Simulation summary

We ran transition-state theory on r2SCAN+rVV10 (no better than guessing on published processes) on the initial uptake of Mo(CO)6 after the inhibitor pyridine (100 Pa; a layer with a one-molecule gap in each cell wherever it stays) on bare molybdenum(110) versus amorphous SiO2, OH coverage 4.1 nm⁻² (precursor partial pressure 10 Pa) (remark: this method missed its lab check on sticking probabilities; first steps on ideal surfaces, not a film's selectivity; one patch of a glass that a learned potential made; the slab has a lower form; this approach missed its lab check on selectivity; uptake on Mo(110) is rough) and found that its log10 of the relative uptake rate on Mo(110) versus SiO2 at 150 °C is 9.8, its log10 of the relative uptake rate on Mo(110) versus SiO2 at 250 °C is 8.2 and its log10 of the relative uptake rate on Mo(110) versus SiO2 at 350 °C is 6.8.